| Crystal | System | Method | Remark | Harmonic wavenumber [cm-1] |
|---|---|---|---|---|
| low-cristobalite SiO$_{2}$(101) (single-silanol coverage: 4.9 nm⁻²) | band of the O-C stretch of CH3 bonded to O (one mode per cell) at the reacting site after the step O-H* + SiMe3(OMe) → O-SiMe2(OMe)* + CH4, cell area 1.6 nm² | DFT (PBEsol) | such values missed their lab check in r2SCAN+rVV10; the product may have lower forms | 1050 |